Simulation summary

TiMg₄N₄ [Cmcm, orthorhombic] by an optimally tuned hybrid (PBE-based) -> excess of the minimum direct energy gap over Eg as predicted by the optimally tuned hybrid 0.02 eV, short-range HFX fraction αSR (tuned) 20.1 %, spread Ω of the Wannier function used in the optimal tuning 1.56 Å²
lead bismuth niobate [I4/mmm, tetragonal] by an optimally tuned hybrid (PBE-based, with a spin-orbit correction) -> excess of the minimum direct energy gap over Eg as predicted by the optimally tuned hybrid 1.15 eV